DFT results

## WS2, sheet, two layers, turned 180°, S over S
rev-vdW-DF2 results
electron affinity: 4.07 eV

## WSe2, 2D form, two layers, parallel, Se over Se
HSE06@PBE results
electron affinity: 3.30 eV